Calculated properties

gas-phase reaction SnI2 → SnI + I
functional: PBE0-D3(BJ)
remark: spin-orbit coupling is treated only roughly
DH_298 (bond dissociation enthalpy): 256.8 kJ mol⁻¹
entropy change of the reaction at 298 K and 1 bar: 113 J/(mol K)

Cl atom elimination from Hf(CF3)Cl3 upon gas-phase electron capture to leave the Hf(CF3)Cl2⁻ anion
functional: ωB97M-V//ωB97X-D3(BJ)
remark: not checked against measurements; spin-contaminated
thermodynamic threshold (T = 0 K): 3.77 eV

Bi7Cu4S12 in C2/m, r2SCAN-optimized geometry with lattice parameters b < c < a
functional: PBEsol + Boltzmann transport with a constant mean free path
remark: not checked against measurements
three-axis-averaged transverse orbital Δρ/ρ(0) at Bℓ = 100 T nm (ℓ the mean free path): 1.8 %
three-axis-averaged transverse orbital Δρ/ρ(0) at Bℓ = 1000 T nm (ℓ the mean free path): 55 %
longitudinal orbital MR (three-axis average, field × mean free path = 100 T nm): 0.92 %
longitudinal orbital MR (three-axis average, field × mean free path = 1000 T nm): 20 %

clean (110) surface of tungsten, reaction [S]* + Zr(NMe2)4 → NMe2* + [S]Zr(NMe2)3* (Zr(NMe2)4 = tetrakis(dimethylamido)zirconium) at a full inhibitor layer of butanethiol (bound by BuSH → C4H9* + S* + ½ H2; 2.7 per nm²), in-plane cell area 1.48 nm², pressure of the gas 10 Pa
functional: transition-state theory on r2SCAN+rVV10
remark: not checked against measurements; from a constrained structure, not a true saddle; with estimated vibrations
log10(A / s⁻¹) for the reaction from the adsorbed state at 250 °C: 8.0
decadic logarithm of the rate coefficient in s⁻¹ for reaction out of the adsorbed state at 250 °C: 1.3